At the BEEF-vdW level, orthorhombic Mn₂Co₃CuNi₂ (Fmmm, no. 69) (remark: doubtful) shows an alloy formation enthalpy from the P4/mmm parent compounds MnCo₂Ni and MnCu₂Ni of 18.15 meV per atom. According to DFT-HSE06, Pb substituting for Bi in IrBiSe (P213) (1 in 8) has a computed widest band gap in the vicinity of the Fermi level of 0.982 eV and a computed E_gap (HOMO-LUMO) of 0.000 eV.